In experiments on unstrained Fe0.6Ni0.4 (alloy, Fm-3m), the ordered moment is 2.44 μB (polycrystal, for Fe, 298 K, disordered, neutron scattering). At the rSCAN level, Fe3Ni2 (P-3m1, No. 164) (at the lattice parameters of Al3Ni2) shows a N(E) within ~0.2 eV of E_F of 0.684 states/eV per atom, a spin polarisation near the Fermi level of -62.04 % and a largest local spin magnetic moment μ_spin of 3.157 Bohr magnetons.
At the LDA level, AuC2Fe4Ge (P-6m2, No. 187) shows a formation energy from the elements of -0.03 eV per atom.
At the optB88-vdW level, Co2MgZr (Fm-3m, No. 225) (+4.5% isotropic strain within the (110) plane) shows a N(E) within ~0.2 eV of E_F of 0.479 states/eV per atom and an average v_F of 3.222 10⁵ m/s.
At the PET-OMat-S (machine-learned potential) level, Fe2Pt2PdMn2Ni (C2/m) shows an isotropic shear modulus μ (Hill approximation) of 69.98 GPa, a Young's modulus (Voigt–Reuss–Hill average) of 176.0 GPa, a Poisson's ratio (Voigt–Reuss–Hill average) of 0.257, a longitudinal wave velocity of the polycrystalline aggregate of 4.270 km/s, a transverse elastic wave velocity in the polycrystal of 2.441 km/s and a θ_D from the mean sound velocity of 337.2 K.
According to LDA, Co2AgSn4 (R-3m) has a formation energy from the elements of -0.13 eV per atom.
According to PET-OMat-S (machine-learned potential), Ag2Li2S4Ti (I-42m, No. 121) has a mean atomic volume of 21.4 Å^3/atom.
At the PET-OMat-S (machine-learned potential) level, PtZr3S6Se2 (R-3m) shows a mean atomic volume of 23.5 Å^3/atom.
Experimentally, GeO2 (argutite, P42/mnm) has a bulk modulus of 258 GPa (isothermal). According to PET-OMat-S (machine-learned potential), pyrite-type germanium(IV) oxide has a bulk modulus B_0 of 231 GPa.
According to MN12-SX, θ-Al2Cu has a N(E) within ~0.4 eV of E_F of 0.286 states/eV per atom.
At the r²SCAN level, Al4AsGa4PSb6 (Cm, No. 8) shows an a-axis length of 29.00 Å, a b of 4.246 Å, a unit-cell parameter c of 7.352 Å, a mass per unit volume of 4.639 g/cc, a mean nearest-neighbour distance of 2.564 Å and a β angle of the conventional unit cell of 104.7 °.
At the HSE06 level, SrMnCl4 (P2/m) shows a largest local spin magnetic moment μ_spin of 4.589 Bohr magnetons.
According to SOGGA, Nb3W4Mo (I4/mmm) (at 5 GPa) has a calculated electronic band gap of 0.00 eV.
According to PBEsol, Al4As4B3P3 (R3m, No. 160) (uniaxial [0001] strain of +1.5%, laterally clamped) has a ΔE vs. the undeformed cell of 2.841 meV/atom and a uniaxial stress (tension positive) of 3.394 GPa.
According to rVV10, C7H7NO2Te4 (P21/c, No. 14) has a mean atomic volume of 14.6 Å^3/atom.
At the PET-OMAD-S (machine-learned potential) level, a nanosheet of SbScSe3 (biaxial in-plane strain ε = -0.8%) (remark: without LO-TO splitting) shows a top zone-centre optical mode of 277 cm-1.
According to r2SCAN+rVV10, NbSSe5Ti2 (P3m1, No. 156) (+1% isotropic strain within the (0001) plane) has a perpendicular strain ε_⊥ along the (0001) normal of -0.535 %.
At the r²SCAN level, BeCuGaTe3 (Cc, No. 9) shows an effective mass of electrons of 0.28 mₑ.
According to r²SCAN, C3In5N (P63mc, No. 186) has a formation energy from the elements of 0.65 eV per atom.
At the PBEsol level, MgNi4Ti3 (R-3m, No. 166) shows a N(E) within ~0.2 eV of E_F of 0.962 states/eV per atom, an isotropic shear modulus μ (Hill approximation) of 54.46 GPa, a Young's modulus (Voigt–Reuss–Hill average) of 145.5 GPa, an elastic tensor component C11 of 233.6 GPa, an elastic tensor component C12 of 123.6 GPa and an elastic tensor component C13 of 102.4 GPa.
At the HSE06 level, GeTe (germanium(II) telluride) (Pm-3m, No. 221) shows a N(E) within ~0.2 eV of E_F of 0.505 states/eV per atom and an average v_F of 11.30 10⁵ m/s.
According to HSE06, KAu2PSe4 (I222) (remark: doubtful) has an effective mass of electrons of 0.66 mₑ.
At the PBE+U level, Ag2LiNiO3 (P1, No. 1) shows a largest local spin magnetic moment μ_spin of 1.320 Bohr magnetons.
At the r²SCAN level, LaBiCu2O4 (P-3m1) shows a calculated electronic band gap of 1.33 eV.
At the HSE06 level, Fr9Bi2Sb (Immm) (-2.25% biaxial strain in the (010) plane) shows an a-axis length of 6.612 Å, a b of 9.944 Å, a unit-cell parameter c of 19.85 Å, a mass per unit volume of 6.481 g/cc, a mean nearest-neighbour distance of 4.102 Å and a shortest Fr–neighbor distance in the first coordination shell of 4.074 Å.